First-principles data

1. Al3Ba (P63/mmc): DFT-r2SCAN orbital-resolved DOS at EF for Ba 5d (eV⁻¹ per Ba atom) 1.01, orbital-resolved DOS at EF for Al 3p (eV⁻¹ per Al atom) 0.61
2. Sc2MgGaC (P4/mmm): DFT-r2SCAN orbital-resolved DOS at EF for Sc 3d (eV⁻¹ per Sc atom) 0.63, orbital-resolved DOS at EF for Ga 4s (eV⁻¹ per Ga atom) 0.018, orbital-resolved DOS at EF for Ga 4p (eV⁻¹ per Ga atom) 0.96, orbital-resolved DOS at EF for C 2p (eV⁻¹ per C atom) 0.27
3. ordered Ta0.6Nb0.4 (I4/mmm): DFT-r2SCAN orbital-resolved DOS at EF for Ta 5d (eV⁻¹ per Ta atom) 1.10, orbital-resolved DOS at EF for Nb 4d (eV⁻¹ per Nb atom) 1.18
4. Pt2ZrGa (P63/mmc): DFT-r2SCAN orbital-resolved DOS at EF for Pt 5d (eV⁻¹ per Pt atom) 0.21, orbital-resolved DOS at EF for Zr 4d (eV⁻¹ per Zr atom) 0.79, orbital-resolved DOS at EF for Ga 4s (eV⁻¹ per Ga atom) 0.031, orbital-resolved DOS at EF for Ga 4p (eV⁻¹ per Ga atom) 0.58
5. Zn16MnSc2 (R3m): DFT-r2SCAN orbital-resolved DOS at EF for Sc 3d (eV⁻¹ per Sc atom) 0.95, orbital-resolved DOS at EF for Mn 3d (eV⁻¹ per Mn atom) 0.62, orbital-resolved DOS at EF for Zn 3d (eV⁻¹ per Zn atom) 0.007
6. AlIrNiSc (F-43m): DFT-r2SCAN orbital-resolved DOS at EF for Sc 3d (eV⁻¹ per Sc atom) 0.41, orbital-resolved DOS at EF for Ni 3d (eV⁻¹ per Ni atom) 0.90, orbital-resolved DOS at EF for Ir 5d (eV⁻¹ per Ir atom) 0.46, orbital-resolved DOS at EF for Al 3p (eV⁻¹ per Al atom) 0.32
7. Pd2Mg3Y (Immm): DFT-r2SCAN orbital-resolved DOS at EF for Y 4d (eV⁻¹ per Y atom) 0.92, orbital-resolved DOS at EF for Pd 4d (eV⁻¹ per Pd atom) 0.11
8. ordered YGa0.5Al0.5 (Fm-3m): DFT-r2SCAN orbital-resolved DOS at EF for Y 4d (eV⁻¹ per Y atom) 0.46, orbital-resolved DOS at EF for Ga 4s (eV⁻¹ per Ga atom) 0.058, orbital-resolved DOS at EF for Ga 4p (eV⁻¹ per Ga atom) 0.14, orbital-resolved DOS at EF for Al 3p (eV⁻¹ per Al atom) 0.20
9. AuPd2Ba (R-3m): DFT-r2SCAN orbital-resolved DOS at EF for Ba 5d (eV⁻¹ per Ba atom) 0.24, orbital-resolved DOS at EF for Pd 4d (eV⁻¹ per Pd atom) 0.19, orbital-resolved DOS at EF for Au 5d (eV⁻¹ per Au atom) 0.088
10. KTi3Bi5 (P6/mmm): r²SCAN+rVV10 orbital-resolved DOS at EF for Ti 3d (eV⁻¹ per Ti atom) 0.89, orbital-resolved DOS at EF for Bi 6s (eV⁻¹ per Bi atom) 0.014, orbital-resolved DOS at EF for Bi 6p (eV⁻¹ per Bi atom) 0.30
11. In6Co4Sr (Fmm2): DFT-r2SCAN orbital-resolved DOS at EF for Sr 4d (eV⁻¹ per Sr atom) 0.18, orbital-resolved DOS at EF for Co 3d (eV⁻¹ per Co atom) 0.11, orbital-resolved DOS at EF for In 5s (eV⁻¹ per In atom) 0.017, orbital-resolved DOS at EF for In 5p (eV⁻¹ per In atom) 0.13
12. IrRu5V4 (C2/m): DFT-r2SCAN orbital-resolved DOS at EF for V 3d (eV⁻¹ per V atom) 0.83, orbital-resolved DOS at EF for Ru 4d (eV⁻¹ per Ru atom) 0.44, orbital-resolved DOS at EF for Ir 5d (eV⁻¹ per Ir atom) 0.36
13. Cu2GaSnTe4 (I-42m): r²SCAN+rVV10 orbital-resolved DOS at EF for Cu 3d (eV⁻¹ per Cu atom) 0.11, orbital-resolved DOS at EF for Ga 4s (eV⁻¹ per Ga atom) 0.020, orbital-resolved DOS at EF for Ga 4p (eV⁻¹ per Ga atom) 0.10, orbital-resolved DOS at EF for Sn 5s (eV⁻¹ per Sn atom) 0.47, orbital-resolved DOS at EF for Sn 5p (eV⁻¹ per Sn atom) 0.11, orbital-resolved DOS at EF for Te 5s (eV⁻¹ per Te atom) 0.019
14. W3V4Nb2 (P-3m1): DFT-r2SCAN orbital-resolved DOS at EF for Nb 4d (eV⁻¹ per Nb atom) 0.96, orbital-resolved DOS at EF for V 3d (eV⁻¹ per V atom) 1.33, orbital-resolved DOS at EF for W 5d (eV⁻¹ per W atom) 0.61
15. CuZr (Pnma): DFT-r2SCAN orbital-resolved DOS at EF for Zr 4d (eV⁻¹ per Zr atom) 0.83, orbital-resolved DOS at EF for Cu 3d (eV⁻¹ per Cu atom) 0.12
16. PdMg11Ca (C2/m): DFT-r2SCAN orbital-resolved DOS at EF for Ca 3d (eV⁻¹ per Ca atom) 1.21, orbital-resolved DOS at EF for Pd 4d (eV⁻¹ per Pd atom) 0.16
17. ZnTiHf (P4/nmm): DFT-r2SCAN orbital-resolved DOS at EF for Hf 5d (eV⁻¹ per Hf atom) 0.86, orbital-resolved DOS at EF for Ti 3d (eV⁻¹ per Ti atom) 1.12, orbital-resolved DOS at EF for Zn 3d (eV⁻¹ per Zn atom) 0.019
18. Fe4Mn4CaSr7O24 (R3m): r²SCAN+U orbital-resolved DOS at EF for Sr 4d (eV⁻¹ per Sr atom) 0.009, orbital-resolved DOS at EF for Ca 3d (eV⁻¹ per Ca atom) 0.010, orbital-resolved DOS at EF for Mn 3d (eV⁻¹ per Mn atom) 0.040, orbital-resolved DOS at EF for Fe 3d (eV⁻¹ per Fe atom) 0.12, orbital-resolved DOS at EF for O 2p (eV⁻¹ per O atom) 0.29
19. SnRh2Mg4Ge (P-6m2): DFT-r2SCAN orbital-resolved DOS at EF for Rh 4d (eV⁻¹ per Rh atom) 0.34, orbital-resolved DOS at EF for Sn 5s (eV⁻¹ per Sn atom) 0.036, orbital-resolved DOS at EF for Sn 5p (eV⁻¹ per Sn atom) 0.44, orbital-resolved DOS at EF for Ge 4s (eV⁻¹ per Ge atom) 0.037, orbital-resolved DOS at EF for Ge 4p (eV⁻¹ per Ge atom) 0.44
20. Rh6WSc (P4/mmm): DFT-r2SCAN orbital-resolved DOS at EF for Sc 3d (eV⁻¹ per Sc atom) 0.24, orbital-resolved DOS at EF for W 5d (eV⁻¹ per W atom) 0.38, orbital-resolved DOS at EF for Rh 4d (eV⁻¹ per Rh atom) 0.53
21. Zr4InN3 (P63/mmc): DFT-r2SCAN orbital-resolved DOS at EF for In 5s (eV⁻¹ per In atom) 0.022, orbital-resolved DOS at EF for In 5p (eV⁻¹ per In atom) 0.098, orbital-resolved DOS at EF for Zr 4d (eV⁻¹ per Zr atom) 0.42, orbital-resolved DOS at EF for N 2p (eV⁻¹ per N atom) 0.053
22. Na2I3Br6 (C2/c): r²SCAN+rVV10 orbital-resolved DOS at EF for I 5p (eV⁻¹ per I atom) 0.79, orbital-resolved DOS at EF for Br 4p (eV⁻¹ per Br atom) 0.21
23. SnSr2GeN (P21/m): r²SCAN+rVV10 orbital-resolved DOS at EF for Sr 4d (eV⁻¹ per Sr atom) 0.22, orbital-resolved DOS at EF for Sn 5s (eV⁻¹ per Sn atom) 0.011, orbital-resolved DOS at EF for Sn 5p (eV⁻¹ per Sn atom) 0.27, orbital-resolved DOS at EF for Ge 4s (eV⁻¹ per Ge atom) 0.029, orbital-resolved DOS at EF for Ge 4p (eV⁻¹ per Ge atom) 0.25, orbital-resolved DOS at EF for N 2p (eV⁻¹ per N atom) 0.12
24. PdRhRu (P4/nmm): DFT-r2SCAN orbital-resolved DOS at EF for Ru 4d (eV⁻¹ per Ru atom) 0.90, orbital-resolved DOS at EF for Rh 4d (eV⁻¹ per Rh atom) 1.39, orbital-resolved DOS at EF for Pd 4d (eV⁻¹ per Pd atom) 0.95